- Ru (0001), bare, reaction Ru(cymene)(chd) → C16H21Ru* + H* (by C-H scission; Ru(cymene)(chd) = (1,3-cyclohexadiene)(p-cymene)ruthenium), 1.01 nm² cell: r2SCAN+rVV10 (remark: not checked against measurements) E(adsorbed products) − E(separated reactants) -3.48 eV
- splitting of Mo(CH₂CHCH₂)(CO)* into co-products Mo(CO)* and CH₂CHCH₂* on the (110) face of molybdenum: RPBE//rev-vdW-DF2 (remark: this method puts whole depositions too far uphill) reaction energy for separately adsorbed reactants and products 0.35 eV